Simulation summary

crystal, space group, case, functional, calculated occupied-unoccupied gap [eV], net spin magnetisation per cell [μB], max. atomic spin moment ms [μB]
HgZnC4N4S4, P1, "P substituting for S, 1 in 8", DD-RSH-CAM, 3.262, 1, 0.231